Calculated properties

r²SCAN0 gives mullite-type BiMn2O5 a G_iso of 79.5 GPa, a polycrystalline elastic modulus E of 203 GPa, a Poisson coefficient ν in the isotropic approximation of 0.278, an elastic tensor component C11 of 168 GPa, an elastic tensor component C12 of 111 GPa and an elastic tensor component C13 of 87.3 GPa. DFT-PBEsol predicts that LiCaAlF6 [P-31c] has a G_iso of 36.9 GPa, a polycrystalline elastic modulus E of 94.3 GPa, a Poisson coefficient ν in the isotropic approximation of 0.277, an elastic tensor component C11 of 117 GPa, an elastic tensor component C12 of 43.4 GPa and an elastic tensor component C13 of 51.7 GPa. In experiments on it, the Young's modulus is 96 GPa (trigonal, 300 K).